DFT results

| compound | system | theory | ⁶⁹Ga quadrupole coupling constant [MHz] | nuclear quadrupole coupling asymmetry η | local spin population from Voronoi analysis [electrons] | s-orbital spin population in the atom's PAW sphere [electrons] | net p-electron spin within the atom's projector augmented-wave sphere [electrons] | d-orbital spin population in the atom's PAW sphere [electrons] |
|---|---|---|---|---|---|---|---|---|
| hexagonal GaN | (Al_Ga–Fe_Ga) defect complex, charge 0, spin 5/2, about C1 symmetry, nucleus: Ga with 4 N at 1.94 to 1.95 Å, 3.18 Å from the atom with the most spin, the lower in isotropic coupling's size of 2 such | HSE06 hybrid DFT | 3.43 | 0.11 | 0.008 | 0.002 | 0.004 | 0.003 |